Computed values

At the HSE06 level, the (11-20) surface of TiSiC2 (R3m) (9.5 Å film) shows an electron affinity of 3.13 eV.

At the HSE06 level, a (110) film of N2ScY (t_film ≈ 10 Å, surface ∥ parent {100}_cubic, outermost Y → Al) shows an electron affinity of 3.72 eV.